First-principles data

- amorphous Ga-Zn oxide (Ga:Zn = 5:1), Ga atom (bonded to 4 O; 3.16 Å from the defect) at an O vacancy holding one H (charge +1; as H on metal; the missing O was bonded to 2 Ga and 1 Zn; nearest metals Ga at 1.6 Å, Zn at 2.3 Å, Ga at 2.8 Å, Ga at 2.8 Å and Ga at 3.2 Å): r2SCAN (remark: such values missed their lab check; a learned potential made the glass) quadrupole coupling C_Q of ⁷¹Ga -11.4 MHz, field-gradient asymmetry η 0.77
- Ga2O3 in the amorphous phase, Ga atom (bonded to 5 O; 3.74 Å from the defect) at interstitial H (charge -1; as a hydroxyl; nearest metals Ga at 2.4 Å, Ga at 2.6 Å, Ga at 3.0 Å, Ga at 3.4 Å and Ga at 3.4 Å): LAK on r2SCAN geometries (remark: such values missed their lab check; a learned potential made the glass; metals trap two of the electrons; includes a lasting rearrangement of the glass) quadrupole coupling C_Q of ⁷¹Ga -22.9 MHz
- a-InGaO (In:Ga = 1:5), Ga atom (bonded to 4 O at 1.82 to 1.88 Å) (the lower in coupling of 2 such), pristine, quenched model 5: r2SCAN (remark: such values missed their lab check; a learned potential made the glass) quadrupole coupling C_Q of ⁷¹Ga 14.6 MHz, field-gradient asymmetry η 0.13